Y-substituted BaZrO3 perovskite (2 Y replacing Ba, 1 Ba vacancy, 8-f.u. cell), minimum-energy arrangement among those tried, cell and ions relaxed to zero stress, Pmm2 by r²SCAN+rVV10 (remark: not checked against measurements) → mean yttrium–ligand distance 2.408 Å, minimum bond length around Y 2.296 Å, effective number of neighbours coordinating yttrium 6.7, maximum Y displacement from the ideal position 0.71 Å, mean barium–ligand distance 2.841 Å, minimum bond length around Ba 2.627 Å
HfO2:Y (Pca2₁, 6.25% cation-site substitution, 1.56% of O sites vacant for charge balance), (001) epitaxial film, +1% biaxial strain, alloy modeled by one Hf30Y2O63 SQS by r²SCAN+rVV10 → mean Y bond length 2.263 Å